Pt in place of one Al atom in the top plane of the Al-terminated NiAl(100) surface by r2SCAN+rVV10 on rescaled rev-vdW-DF2 geometries (remark: the same calculation in rev-vdW-DF2 missed its lab check on pure metals) => impurity segregation energy, E(this site) − E(same site type 5.7 Å deep) -1.64 eV
Au (Fm-3m), interstitial C at the coherent twin boundary on (111) by r2SCAN (VASP) (remark: not checked against measurements) => ΔE<sub>seg</sub>, most favourable site in the fault, negative values favouring segregation -0.081 eV
GaAs (F-43m), O on As's site at the coherent twin boundary on (111), a rotation twin, charge +1 by PBEsol on rescaled r2SCAN geometries (VASP) (remark: not checked against measurements; uncertain by about 0.005 eV from the potential step across the fault) => dopant segregation energy at the site closest to the fault plane, taken from the side of the polar fault with the lower dopant energy, negative values meaning segregation is favored -0.057 eV
metallic rhodium (Fm-3m, cubic), Al on Rh's site at the top of the slip by 1/6[11-2] on (111) by PBEsol on r2SCAN geometries (remark: not checked against measurements) => segregation energy on the site near the fault that is lowest in r2SCAN but not in this method, negative if bound -0.062 eV
substitutional Cu on a top-layer N site of the TiN(100) surface, copper relaxes away from the ideal site by RPBE on rescaled rev-vdW-DF2 geometries (remark: the same calculation in rev-vdW-DF2 missed its lab check on pure metals; reference state: run without spin, though it may be magnetic) => impurity segregation energy, E(this site) − E(same site type 4.3 Å deep) -2.80 eV
platinum (Fm-3m, cubic), Y on Pt's site at the coherent twin boundary on (111) by RPBE on r2SCAN geometries (remark: not checked against measurements) => segregation energy at the site closest to the fault plane (negative = bound) -0.085 eV, minimum segregation energy among sites near the fault, negative if attractive -0.159 eV
Pd in place of one Ni atom 0.7 Å below the Ni-terminated δ-Ni2Si(100) surface, axes b < a < c by rev-vdW-DF2 (remark: this method missed its lab check on pure metals) => impurity segregation energy, E(this site) − E(same site type 3.8 Å deep) -0.43 eV
silicon (P6<sub>3</sub>/mmc, hexagonal), Hf on Si's site at the I3 (T2) stacking fault on (0001), net charge 0 e by PBEsol on rescaled r2SCAN geometries (VASP) (remark: not checked against measurements; a lower structure may be missing) => segregation energy at the site closest to the fault plane (negative = bound) 0.626 eV, minimum segregation energy among sites near the fault, negative if attractive -0.034 eV